{"compound": "reaction CH3CHFCH3(g) → CH3CHF(g) + CH3(g)", "system": "parent molecule: 2-fluoropropane", "method": "PBE0-D3(BJ)//ωB97X-D3(BJ)", "remark": "not checked against measurements", "BDE(0 K) [eV]": 3.74}
{"compound": "bcc Mo(110) / 7.2 O atoms per nm² / hcp Ru(0001) junction", "system": "listed bottom to top, common cell with 14:15 surface unit cells, peak strain 1.4%, successive crystals' close-packed directions rotated 11°", "method": "LAK + Landauer transport", "remark": "the same calculation in r2SCAN missed its lab check on sharp joins of pure metals; an idealized interface", "resistance-area product [fΩ m²]": 1.58, "average probability that an electron coming from the lower Mo is reflected [%]": 62.1, "average electron reflection coefficient, incident from the top Ru [%]": 74.3, "Landauer–Büttiker conductance per unit area [×10¹⁵ S/m²]": 0.4317}